| Compound | Space group | System | Theory | Remark | Result |
|---|---|---|---|---|---|
| Au2MgSiS3Se | Cm | - | PBEsol+D3(BJ) | - | hole mass (harmonic mean over directions) 0.433 m_e |
| Pb2GeCl6 | No. 166 | - | rVV10 | - | hole mass (harmonic mean over directions) 1.810 m_e; shear modulus (Hill average) 8.76 GPa; Young's modulus (Hill average) 23.03 GPa; elastic constant C11 41.14 GPa; elastic constant C12 16.07 GPa |
| Ca3Al2O6 (C3A) | No. 139 | - | mBEEF | - | hole mass (harmonic mean over directions) 1.072 m_e |
| Mg2HfGeO6 | R3 | +2.4% uniaxial strain along [0001] | SCAN | - | hole mass (harmonic mean over directions) 1.543 m_e |
| Cd2Zn3Se3Te2 | No. 160 | at a pressure of 1 GPa | r2SCAN | - | hole mass (harmonic mean over directions) 0.287 m_e |
| Pb2Sn6Se7S | No. 8 | (010)-plane biaxial strain: +2% | r2SCAN+rVV10 | - | hole mass (harmonic mean over directions) 0.236 m_e; energy relative to the unstrained cell 2.610 meV/atom; mean in-plane stress, positive in tension 0.739 GPa |
| C10H8N2 | No. 14 | uniaxial [001] strain of +2% | rVV10 | doubtful | hole mass (harmonic mean over directions) 3.706 m_e |
| Sr2Lu2O5 | No. 123 | - | SOGGA | doubtful | hole mass (harmonic mean over directions) 1.509 m_e |
| NaAgZn2F6 | P4/mmm | - | r2SCAN | doubtful | hole mass (harmonic mean over directions) 1.197 m_e |
| C4Cl4S3 | P-1 | at 2 GPa | EV93 | - | hole mass (harmonic mean over directions) 3.532 m_e |
| wurtz-stannite MgCu2SiSe4 | - | (010)-plane biaxial strain: +3% | PBEsol | doubtful | hole mass (harmonic mean over directions) 0.698 m_e |
| W3Se2Te4 | P3m1 | -1.6% uniaxial strain along [1-100] | r2SCAN+rVV10 | - | hole mass (harmonic mean over directions) 0.651 m_e; energy relative to the unstrained cell 3.039 meV/atom; uniaxial stress, positive in tension -2.476 GPa |